First-principles data

With PBEsol, we obtain for Co3Ni8 in C2/m a formation enthalpy of 0.00 eV/atom. Calculations on Co5Fe4 in I4/mmm with r²SCAN yield a formation enthalpy of -0.20 eV/atom. With r²SCAN, we obtain for half-Heusler SnRhTa a formation enthalpy of -0.52 eV/atom. With r²SCAN, we obtain for Ni7Re in Fm-3m a formation enthalpy of 0.10 eV/atom.